Computed values

At the r2SCAN level, LiLaSTe (P3m1, #156) shows a calculated lowest direct bandgap of 3.025 eV.

In the lab, unstrained CuAlSe2 (chalcopyrite, I-42d) shows a band gap of 2.7 eV (direct). At the r2SCANh level, CuAlSe₂ (copper aluminum diselenide) (P4₂/m, #84) (+2.25% biaxial strain in the (001) plane) shows a calculated lowest direct bandgap of 3.917 eV, a strain energy of 1.215 meV/atom and an average of the two in-plane principal stresses (tension taken as positive) of 0.446 GPa.